DFT results

Task: estimate the r2SCAN result for orthorhombic AlGe2N3 (#29).
Answer: E_f -0.56 eV/atom

Task: estimate the r2SCAN result for rhombohedral Co6AgAl (#166).
Answer: maximum on-site magnetic moment 2.04 μB, saturation magnetic polarisation Js 1.34 T, absolute DOS spin polarization at EF 66 % and energy change from FM to the most stable non-FM ordering 103 meV per magnetic atom

Task: estimate the r2SCAN+U result for orthorhombic PbMn2F6 (1 0 0) (#31).
Answer: E_surf 0.37 J m⁻²

Q: What does r2SCAN give for hexagonal Sc2BiTe (10-12) (#187)?
A: The E_surf is 0.80 J m⁻².